First-principles data

| compound | symmetry | case | method | result |
|---|---|---|---|---|
| ZrAuZn2 | - | (110) film, about 9 Å thick, with Ga for the outermost Zn | HSE06 | density of electronic states g(E) within roughly 0.2 eV on either side of the Fermi level 0.348 states/eV per atom |
| (001)-oriented BaPtGa surface | P213, cubic | 13.6 Å slab | r2SCAN+rVV10+SOC | density of electronic states g(E) within roughly 0.2 eV on either side of the Fermi level 0.528 states/eV per atom |
| NbRhAl2 | P4/mmm, tetragonal | - | r2SCAN+D3(BJ)-ATM | density of electronic states g(E) within roughly 0.2 eV on either side of the Fermi level 0.354 states/eV per atom; average electron speed at the Fermi level 5.232 10⁵ m/s |
| AgSO4 | I-4, tetragonal | - | MS-PBEl | density of electronic states g(E) within roughly 0.2 eV on either side of the Fermi level 0.615 states/eV per atom |
| V4Mo | R-3m, rhombohedral | - | r2SCAN-L | density of electronic states g(E) within roughly 0.2 eV on either side of the Fermi level 1.423 states/eV per atom |
| Mg4RhPd2Au | R-3m, rhombohedral | - | r2SCAN+SOC | density of electronic states g(E) within roughly 0.2 eV on either side of the Fermi level 0.397 states/eV per atom |
| Ta7Mo | I4/mmm | (100) surface, 4.6 Å film | HSE06 | density of electronic states g(E) within roughly 0.2 eV on either side of the Fermi level 1.024 states/eV per atom |
| Zr4RuRh | P4/mmm, tetragonal | - | PBEsol | density of electronic states g(E) within roughly 0.2 eV on either side of the Fermi level 0.790 states/eV per atom |